GaMo2C MAX phase, at the r2SCAN equilibrium geometry | PBEsol + Boltzmann transport with a constant relaxation time (remark: the same calculation in r2SCAN missed its lab check on Hall coefficients for a constant mean free path; the mean Hall coefficient's sign depends on the scattering that is assumed; so anisotropic that a polycrystal's value can lie far from the mean) | ordinary weak-field Hall coefficient at 295 K (negative if electron-like) (field along a) -0.574 ×10⁻¹⁰ m³/C | ordinary weak-field Hall coefficient at 295 K (negative if electron-like) (field along c) 0.729 ×10⁻¹⁰ m³/C | ordinary weak-field Hall coefficient at 295 K (negative if electron-like) (averaged over directions) -0.140 ×10⁻¹⁰ m³/C
LiPdIn2 (Fm-3m), r2SCAN structure | PBEsol + Boltzmann transport with a constant relaxation time (remark: the same calculation in r2SCAN missed its lab check on Hall coefficients for a constant mean free path) | ordinary weak-field Hall coefficient at 295 K (negative if electron-like) 1.34 ×10⁻¹⁰ m³/C
Pt5AgSi (P4/mmm), r2SCAN structure | r²SCAN + Boltzmann transport with a constant relaxation time (remark: this method missed its lab check on Hall coefficients for a constant mean free path; the mean Hall coefficient's sign depends on the scattering that is assumed; may not be converged) | ordinary weak-field Hall coefficient at 295 K (negative if electron-like) (field along a) -0.541 ×10⁻¹⁰ m³/C | ordinary weak-field Hall coefficient at 295 K (negative if electron-like) (field along c) -1.36 ×10⁻¹⁰ m³/C | ordinary weak-field Hall coefficient at 295 K (negative if electron-like) (averaged over directions) -0.815 ×10⁻¹⁰ m³/C
ReY2C2 (Pnma), crystal structure from r2SCAN, cell edges b, a, c in order of increasing length | PBEsol + Boltzmann transport with a constant relaxation time (remark: the same calculation in r2SCAN missed its lab check on Hall coefficients for a constant mean free path; the mean Hall coefficient's sign depends on the scattering that is assumed) | ordinary weak-field Hall coefficient at 295 K (negative if electron-like) (field along a) -12.0 ×10⁻¹⁰ m³/C | ordinary weak-field Hall coefficient at 295 K (negative if electron-like) (field along b) 12.8 ×10⁻¹⁰ m³/C | ordinary weak-field Hall coefficient at 295 K (negative if electron-like) (field along c) -10.4 ×10⁻¹⁰ m³/C | ordinary weak-field Hall coefficient at 295 K (negative if electron-like) (averaged over directions) -3.19 ×10⁻¹⁰ m³/C
Y2MgGe2 (P4/mbm), r2SCAN structure | r²SCAN + Boltzmann transport with a constant mean free path (remark: this method missed its lab check; the bands' parts of the mean Hall coefficient nearly cancel, so unequal scattering could change even its sign) | ordinary weak-field Hall coefficient at 295 K (negative if electron-like) (field along a) -3.08 ×10⁻¹⁰ m³/C | ordinary weak-field Hall coefficient at 295 K (negative if electron-like) (field along c) 18.0 ×10⁻¹⁰ m³/C | ordinary weak-field Hall coefficient at 295 K (negative if electron-like) (averaged over directions) 3.95 ×10⁻¹⁰ m³/C
NiLuBC (P4/nmm), at the r2SCAN equilibrium geometry | LAK + Boltzmann transport with a constant mean free path (remark: the same calculation in r2SCAN missed its lab check; a component's sign depends on the scattering that is assumed) | ordinary weak-field Hall coefficient at 295 K (negative if electron-like) (field along a) -7.49 ×10⁻¹⁰ m³/C | ordinary weak-field Hall coefficient at 295 K (negative if electron-like) (field along c) 2.45 ×10⁻¹⁰ m³/C | ordinary weak-field Hall coefficient at 295 K (negative if electron-like) (averaged over directions) -4.18 ×10⁻¹⁰ m³/C
SnAgLu (P6_3mc), at the r2SCAN equilibrium geometry | PBEsol + Boltzmann transport with a constant relaxation time (remark: the same calculation in r2SCAN missed its lab check on Hall coefficients for a constant mean free path; the mean Hall coefficient's sign depends on the scattering that is assumed; so anisotropic that a polycrystal's value can lie far from the mean) | ordinary weak-field Hall coefficient at 295 K (negative if electron-like) (field along a) 8.64 ×10⁻¹⁰ m³/C | ordinary weak-field Hall coefficient at 295 K (negative if electron-like) (field along c) 19.4 ×10⁻¹⁰ m³/C | ordinary weak-field Hall coefficient at 295 K (negative if electron-like) (averaged over directions) 12.2 ×10⁻¹⁰ m³/C
Pd5Sr (P6/mmm), at the r2SCAN equilibrium geometry | LAK + Boltzmann transport with a constant relaxation time (remark: the same calculation in r2SCAN missed its lab check on Hall coefficients for a constant mean free path; the mean Hall coefficient's sign depends on the scattering that is assumed) | ordinary weak-field Hall coefficient at 295 K (negative if electron-like) (field along a) -1.77 ×10⁻¹⁰ m³/C | ordinary weak-field Hall coefficient at 295 K (negative if electron-like) (field along c) 0.712 ×10⁻¹⁰ m³/C | ordinary weak-field Hall coefficient at 295 K (negative if electron-like) (averaged over directions) -0.940 ×10⁻¹⁰ m³/C
L12 Pt3Lu, at the r2SCAN equilibrium geometry | r²SCAN + Boltzmann transport with a constant mean free path (remark: this method missed its lab check) | ordinary weak-field Hall coefficient at 295 K (negative if electron-like) 3.29 ×10⁻¹⁰ m³/C
epsilon-TiH2 (I4/mmm), at the r2SCAN equilibrium geometry | HSE06 + Boltzmann transport with a constant mean free path (remark: the same calculation in r2SCAN missed its lab check) | ordinary weak-field Hall coefficient at 295 K (negative if electron-like) (field along a) -1.03 ×10⁻¹⁰ m³/C | ordinary weak-field Hall coefficient at 295 K (negative if electron-like) (field along c) -7.56 ×10⁻¹⁰ m³/C | ordinary weak-field Hall coefficient at 295 K (negative if electron-like) (averaged over directions) -3.21 ×10⁻¹⁰ m³/C
In2Pt8As (P4/mmm), at the r2SCAN equilibrium geometry | PBEsol + Boltzmann transport with a constant mean free path (remark: the same calculation in r2SCAN missed its lab check) | ordinary weak-field Hall coefficient at 295 K (negative if electron-like) (field along a) 6.30 ×10⁻¹⁰ m³/C | ordinary weak-field Hall coefficient at 295 K (negative if electron-like) (field along c) 9.68 ×10⁻¹⁰ m³/C | ordinary weak-field Hall coefficient at 295 K (negative if electron-like) (averaged over directions) 7.43 ×10⁻¹⁰ m³/C
CsCl-type TlMg, at the r2SCAN equilibrium geometry | r²SCAN + Boltzmann transport with a constant mean free path (remark: this method missed its lab check; the bands' parts of the mean Hall coefficient nearly cancel, so unequal scattering could change even its sign) | ordinary weak-field Hall coefficient at 295 K (negative if electron-like) -0.505 ×10⁻¹⁰ m³/C
L12 Cu3Pd | PBEsol + Boltzmann transport with electron-phonon scattering (remark: the same calculation in r2SCAN missed its lab check on Hall coefficients for a constant mean free path) | ordinary weak-field Hall coefficient at 295 K (negative if electron-like) -0.650 ×10⁻¹⁰ m³/C | phonon-limited Hall mobility at 295 K 25 cm²/(V s)
Pt3NaO4 (Pm-3n), at the r2SCAN equilibrium geometry | r²SCAN + SOC + Boltzmann transport with a constant relaxation time (remark: the same calculation in r2SCAN missed its lab check on Hall coefficients for a constant mean free path) | ordinary weak-field Hall coefficient at 295 K (negative if electron-like) 0.756 ×10⁻¹⁰ m³/C
MoPt2Si3 (Pmc21), r2SCAN structure, axes a < c < b | r²SCAN + SOC + Boltzmann transport with a constant relaxation time (remark: the same calculation in r2SCAN missed its lab check on Hall coefficients for a constant mean free path; so anisotropic that a polycrystal's value can lie far from the mean) | ordinary weak-field Hall coefficient at 295 K (negative if electron-like) (field along a) -7.66 ×10⁻¹⁰ m³/C | ordinary weak-field Hall coefficient at 295 K (negative if electron-like) (field along b) 0.898 ×10⁻¹⁰ m³/C | ordinary weak-field Hall coefficient at 295 K (negative if electron-like) (field along c) 1.41 ×10⁻¹⁰ m³/C | ordinary weak-field Hall coefficient at 295 K (negative if electron-like) (averaged over directions) -1.79 ×10⁻¹⁰ m³/C
body-centered tetragonal In, at the r2SCAN equilibrium geometry | LAK + Boltzmann transport with a constant relaxation time (remark: the same calculation in r2SCAN missed its lab check on Hall coefficients for a constant mean free path; the mean Hall coefficient's sign depends on the scattering that is assumed) | ordinary weak-field Hall coefficient at 295 K (negative if electron-like) (field along a) -0.405 ×10⁻¹⁰ m³/C | ordinary weak-field Hall coefficient at 295 K (negative if electron-like) (field along c) 0.304 ×10⁻¹⁰ m³/C | ordinary weak-field Hall coefficient at 295 K (negative if electron-like) (averaged over directions) -0.169 ×10⁻¹⁰ m³/C